First-principles data

La4GaC [#36] by r²SCAN → magnetisation 0.015 T, spin polarisation at Fermi level 9 %